First-principles data

[DFT-PBEsol] YLiO₂ [P6₃/mmc]: m_e* = 0.50 m_0
[DFT-PBEsol] Ba2Zn2Se3S [C2/m]: relative energy E_rel (reference: Pm ordering) = 0.683 meV/atom, hole effective mass m_h* harmonically averaged over directions = 0.735 m_0